[r²SCAN0] AlN8Sc7 (C2/m, No. 12): computed smallest direct gap = 3.190 eV
[DFT (PBEsol)] LiMn2NaO4 (P2, No. 3): net magnetic moment = 0.00 μB/atom
[MACE-MPA-0 (machine-learned potential)] Ir2NiRhAl8 (C222): formation energy = -0.63 eV/atom
[MACE-MPA-0 (machine-learned potential)] S3SnSr (P63mc, No. 186): volume = 26.5 Å³/atom
[SevenNet-0 (machine-learned potential)] C4GeSi4Sn (P3m1, No. 156), -1.6% biaxial strain in the (11-20) plane: energy relative to the unstrained cell = 5.859 meV/atom, mean in-plane stress, positive in tension = -4.430 GPa
[DFT (PBEsol)] fcc Cu: density = 9.365 g/cm³, mean distance to the nearest neighbour = 2.516 Å, lattice constant a = 3.559 Å, mean distance from the Cu site to its 12 nearest neighbours = 2.516 Å; vs expt.: density 8.96 g/cm³ (cubic, 298 K), a = 3.61 Å (cubic)
[DFT (PBE)] CdS2Zn (P3m1, No. 156), at 6 GPa: mean electron effective mass = 0.16 m_e
[SCAN] CdHgTe2 (P3m1), P3m1 order with 25% unlike pairs (remark: doubtful: it includes the strain energy of another functional's geometry): energy relative to the P3m1 order with 38% unlike pairs = -1.003 meV/atom